Calculated properties

compound  space group  system  functional  result  experiment
ZrAs  Fm-3m  -  r2SCAN  bulk modulus B 126 GPa  -
trirutile MgSb2O6  -  -  HSE06  magnetic moment per atom 0.00 μB per atom  -
TiNbAl2 (213) surface  I4/mmm, #139  -  r2SCAN  electron work function 4.09 eV  -
IrCu2Zn  P4/mmm  (111) surface  the study of adsorption in BEEF-vdW (on RPBE's structures)  BEEF-vdW error estimate for E_ads(O) 0.19 eV; BEEF-vdW ensemble spread in ΔE_ads(CO) 0.19 eV; BEEF-vdW ensemble spread of the difference between the O* and CO* binding energies 0.30 eV  -
Sb3(AsN2)(N3)8  P-1  -  r2SCAN+rVV10  cell volume per atom 15.0 Å³/atom  -
wurtzite MgTe  -  -  HSE06  computed direct gap Eg^dir 3.32 eV; computed Eg^SOC 3.03 eV  band gap 3.49 eV (β, wurtzite, direct)
Ba4Y2Cu5FeO14  Cmmm  (110) surface  r2SCAN  surface energy per unit area 1.06 J m-2  -
FeIn2SnO6  Ibca, #73  -  r2SCAN+U  calculated density 6.64 g cm⁻³; energy relative to competing phases 6 meV/atom  -